amorphous-phase InGaZnO4, Zn atom (neighbours O at 1.96, 2.01 and 2.10 Å; nearest metal Ga at 2.71 Å; 1.61 Å from the defect) at an O vacancy (charge +1; the missing O was bonded to 1 In, 1 Ga and 2 Zn; nearest metals Zn at 1.6 Å, Ga at 1.9 Å, Zn at 2.3 Å, In at 3.0 Å and Ga at 3.2 Å) by r2SCAN meta-GGA (remark: not checked against measurements; a learned potential made the glass; the structure isn't a minimum in HSE06; the isotropic part lacks core polarization; this form is never the stable one in HSE06) → A_iso(⁶⁷Zn) 262 MHz, smallest-magnitude principal value of the ⁶⁷Zn hyperfine tensor 252 MHz, ⁶⁷Zn hyperfine tensor eigenvalue of second-largest magnitude 255 MHz, ⁶⁷Zn hyperfine principal value (largest in magnitude) 279 MHz